Computed values

WMo2C3 (Cm), (010) surface, 8.7 Å film
functional: PBEsol
surface energy: 3.89 J/m²

ScY₂AlO₆(11-20) slab (P-6m2), 5.3 Å film
functional: r²SCAN
surface energy: 1.32 J/m²

rosiaite-type CaSb₂O₆(11-20) slab, 10.6 Å film
functional: PBE+D3(BJ)
remark: doubtful: it includes the strain energy of another functional's geometry
surface energy: 1.47 J/m²

N-phase NaNbO₃(11-20) slab, 5.5 Å film
functional: PET-OMat-S (machine-learned potential)
surface energy: 0.60 J/m²

ordered KBr₀.₅I₀.₅(1 1 0) slab (P4/mmm), 11.9 Å film
functional: WC
surface energy: 0.16 J/m²

ordered Cd₀.₅Zn₀.₅S(11-20) slab (R3m), 11.8 Å film
functional: PBEsol
surface energy: 0.40 J/m²

Ta₂NbAl₉(1 0 0) slab (C2/m), 6.8 Å film
functional: PET-OMat-S (machine-learned potential)
surface energy: 1.69 J/m²

YScAlN₃(11-20) slab (P3m1), 4.7 Å film
functional: MACE-MPA-0+D3(BJ) (machine-learned potential)
surface energy: 2.65 J/m²

ordered Sn₀.₅Si₀.₅O₂(0 1 0) slab (Cmmm), 9.7 Å film
functional: PBEsol
surface energy: 1.33 J/m²

C40 WSi₂(11-20) slab, 7.6 Å film
functional: PBEsol
surface energy: 2.33 J/m²

paratellurite (TeO₂), (0 0 1) slab, 7.4 Å film
functional: PET-OMat-S (machine-learned potential)
surface energy: 0.04 J/m²

In₃NP₂(11-20) slab (P3m1), 3.9 Å film
functional: r²SCAN
surface energy: 0.48 J/m²